[DFT (r2SCAN)] Sm2Co5B2 [Cmcm]: Co–B nearest-neighbor distance = 2.01 Å, nearest-neighbour Co–Co distance = 2.50 Å, Sm–Co nearest-neighbor distance = 2.87 Å
[DFT (r2SCAN)] RhCuB [Fdd2]: Rh–B nearest-neighbor distance = 2.03 Å, Cu–B nearest-neighbor distance = 2.16 Å
[DFT (r2SCAN)] Na2CrTiSe4 [P2/m]: Cr–Se nearest-neighbor distance = 2.59 Å, Ti–Se nearest-neighbor distance = 2.62 Å, Na–Se nearest-neighbor distance = 2.93 Å
[r2SCAN+rVV10] NaY2PaSe6 [R3]: Pa–Se nearest-neighbor distance = 2.77 Å, Y–Se nearest-neighbor distance = 2.82 Å, Na–Se nearest-neighbor distance = 2.89 Å
[DFT (r2SCAN)] Nb4Co4Si7 [I4/mmm]: Co–Si nearest-neighbor distance = 2.29 Å, nearest-neighbour Si–Si distance = 2.36 Å, Nb–Si nearest-neighbor distance = 2.62 Å
[DFT (r2SCAN)] ScZr2In3 [Cmmm]: Sc–In nearest-neighbor distance = 3.14 Å, Zr–In nearest-neighbor distance = 3.14 Å
[DFT (r2SCAN)] Ca2CoNi2 [Immm]: Co–Ni nearest-neighbor distance = 2.39 Å, Ca–Ni nearest-neighbor distance = 2.96 Å
[r2SCAN+rVV10] C13H8Cu2N3O4 [Cc]: C–H nearest-neighbor distance = 1.08 Å, C–N nearest-neighbor distance = 1.17 Å, C–O nearest-neighbor distance = 1.24 Å, nearest-neighbour C–C distance = 1.38 Å, Cu–C nearest-neighbor distance = 1.82 Å, Cu–O nearest-neighbor distance = 1.95 Å
[DFT (r2SCAN)] VRu5Ga4 [P4/mmm]: Ru–Ga nearest-neighbor distance = 2.56 Å, V–Ru nearest-neighbor distance = 2.56 Å
[DFT (r2SCAN)] Y2Pd2Al [C2/c]: Pd–Al nearest-neighbor distance = 2.60 Å, Y–Pd nearest-neighbor distance = 2.94 Å
[DFT (r2SCAN)] AgPd4O8 [R-3m]: Pd–O nearest-neighbor distance = 2.01 Å, Ag–O nearest-neighbor distance = 2.44 Å
[DFT (r2SCAN)] YPt5As [P4/mmm]: Pt–As nearest-neighbor distance = 2.54 Å, Y–Pt nearest-neighbor distance = 2.88 Å